Crystal	Symmetry	System	experimental value	Method	Remark	Result
TaMoN2	P63/mmc	(11-20) face, 7.3 Å film	-	DFT-PBE	-	surface energy 2.64 J/m2
Ba2LaRuO6	R-3	La-site Hf (Hf(La)), 1 in 4	-	DFT-PBE	-	lattice constant a 6.044 Å; lattice constant c 14.71 Å; mean distance from the doped site to its 6 nearest neighbours 2.140 Å; change in volume per atom -3.302 %
YBiV2O8	I-4m2	-	-	HSEsol	doubtful: it includes the strain energy of another functional's geometry	energy of mixing from BiVO4 and YVO4 in the I41/amd structure 5.366 meV/atom
ordered Ga0.5Al0.5As0.5P0.5	Pm	-	-	SCAN	doubtful: it includes the strain energy of another functional's geometry	formation energy -0.54 eV/atom
ThCd3	P63/mmc	-	-	DFT-PBEsol	-	formation energy -0.16 eV/atom
WNi	P4/mmm	(110) face, 7.5 Å film	-	DFT-PBE	-	calculated band gap 0.00 eV
ordered Ta0.25Nb0.75N	Cm	N-site C (C(N)) (next to 6 Nb), 1 in 12	-	DFT-r2SCAN	-	density of states within about 0.4 eV of the Fermi level 0.252 states/eV per atom
SnSi5Ge6	Pmm2	Ge-site P (P(Ge)) (site 4 of 4), 1 in 12	-	DFT-r2SCAN	doubtful: it includes the strain energy of another functional's geometry	substitution energy 0.23 eV
gallium selenide	-	Ga-site Pb (Pb(Ga)) in a sheet, under +2% of biaxial strain in its plane, 1 in 18	-	DFT-HSE06	-	electron affinity 4.23 eV
m-hafnia	-	O-site P (P(O)) (3-fold site), 1 in 16	-	DFT-PBE	-	lattice constant a 5.210 Å; lattice constant b 5.333 Å; lattice constant c 5.249 Å; mean distance from the doped site to its 3 nearest neighbours 2.524 Å; change in volume per atom 2.186 %
ordered W0.25Mo0.75Se0.5Te1.5	P3m1	neutral Se-on-Te antisite defect (Se(Te)) (site 5 of 6), 36-atom cell, from the pure elements	-	SevenNet-0 (machine-learned potential)	doubtful: it includes the strain energy of another functional's geometry	formation energy -0.74 eV
AgCuSn	I4/mmm	(001) surface, 12.8 Å film	-	DFT-PBEsol	-	density of states within about 0.2 eV of the Fermi level 0.345 states/eV per atom
ordered Ge0.5Si0.5O2	P21/c	neutral Si vacancy defect (Vac(Si)), 36-atom cell, from the pure elements	-	DFT-PBEsol	-	formation energy 14.64 eV
ZrTi2O	Cmmm	-	-	DFT-r2SCAN	-	calculated band gap 0.00 eV
GdYGe2	Amm2	-	-	PET-OMat-S (machine-learned potential)	-	lowest optical phonon at the zone centre (negative if imaginary) 87.55 cm⁻¹
silver indium selenide	P4/nmm	-	-	PET-OMat-S (machine-learned potential)	-	shear modulus (Hill average) 15.01 GPa; Young's modulus (Hill average) 41.27 GPa; elastic constant C11 81.92 GPa; elastic constant C12 42.67 GPa; elastic constant C13 41.40 GPa; elastic constant C33 78.56 GPa
WTiO4	Pmma	(100) face, 5.9 Å film	-	WC	-	surface energy 1.13 J/m2
Ga2InP3	P3m1	-	-	DFT (LDA)	-	calculated widest gap near the Fermi level 0.807 eV; calculated gap between filled and empty levels 0.807 eV
berndtite (tin disulfide)	P-3m1	two-dimensional crystal, 4 layers	SnS2 (P-3m1): ionisation energy 6.54 eV	DFT (LDA)	-	ionization potential 6.79 eV
bismuth telluride	-	two-dimensional crystal	-	DFT-PBE	-	ionization potential 5.36 eV
WGeSi	I4mm	-	-	DFT-r2SCAN	doubtful: it includes the strain energy of another functional's geometry	formation energy -0.06 eV/atom
Ge5SiN8	I-4	neutral N vacancy (next to 3 Ge), 28-atom cell	-	DFT-PBE	-	net spin moment of the cell 1 μB; largest spin moment on one atom 0.226 μB
ZrVSe4	Pc	(010) face, 6.3 Å film	-	DFT-r2SCAN	-	magnetic moment 0.17 μB/atom
InGaAlN3	P3m1	(11-20) face, 6.6 Å film	-	DFT (LDA)	doubtful: it includes the strain energy of another functional's geometry	surface energy 1.72 J/m2
tantalum phosphide	I41md	(110) face, 4.7 Å film	-	DFT-PBEsol	doubtful: it includes the strain energy of another functional's geometry	surface energy 2.34 J/m2
Se2SiO6	P21/c	(010) face, 6.5 Å film	-	DFT (LDA)	-	ionization potential 7.30 eV
scandium tantalate	C2/c	(010) face, 16.2 Å film	-	SevenNet-0 (machine-learned potential)	-	surface energy 0.87 J/m2
HfSi5N8	Pm	Ga substituting for Si (site 5 of 5), 1 in 15	-	DFT-r2SCAN	doubtful: the moment doesn't fit the electron count, so bands are partly filled on this k-mesh	calculated widest gap near the Fermi level 3.321 eV; calculated gap between filled and empty levels 0.000 eV
Al3N2P	Imm2	neutral N vacancy, 30-atom cell	-	DFT-PBE	-	largest spin moment on one atom 0.056 μB
Ca2PbF6	P-3m1	(10-10) face, 10.4 Å film	-	SevenNet-0 (machine-learned potential)	-	surface energy 0.57 J/m2
MoGeSi	I4mm	(110) face, 11.5 Å film	-	DFT-PBEsol	-	surface energy 2.19 J/m2
In3Ga2P3SbAs	Pm	-	-	rSCAN	doubtful: it includes the strain energy of another functional's geometry	energy of mixing from In3Ga2P3As2 and In3Ga2P3Sb2 in the Cm structure 2.298 meV/atom